With transition-state theory on optB88-vdW//r²SCAN+rVV10, we obtain for the reaction ZnEt2 → C4H9Zn* + H* (by C-H scission, on the surface's metal atoms; ZnEt2 = diethylzinc) on pristine (100) surface of TiN (surface cell area 1.16 nm², p = 10 Pa) (remark: r2SCAN+rVV10 missed its lab check on sticking probabilities; assumes that the H is carried off) a base-10 logarithm of the per-site net rate in s⁻¹ at 150 °C, assuming no competing reactions of -8.0, a base-10 logarithm of the per-site net rate in s⁻¹ at 250 °C, assuming no competing reactions of -6.6, a base-10 logarithm of the per-site net rate in s⁻¹ at 350 °C, assuming no competing reactions of -5.6 and a base-10 logarithm of the per-site net rate in s⁻¹ at 450 °C, assuming no competing reactions of -4.9.
With r²SCAN ΔSCF on r²SCAN+rVV10 geometries, we obtain for a surface F atom (bonded to Al; level with the adsorbate-free surface's top heavy atom; one of 3 alike) beside intact adsorbed HfCl4 on AlN(0001) with 0.75 F per top-layer Al atom (adsorbed at a surface density of 1.00 × 10¹⁴ per cm²) (remark: its lab check passed, but had no case like this; the slab has an unscreened polarization field; the slab's own field lowers the top's lines by roughly 0.55 eV against the substrate's; a bond of the surface opens) a F 1s core-electron binding energy (CEBE) from the adsorbate-free substrate's vacuum level on a scale anchored to one measured line of 690.16 eV.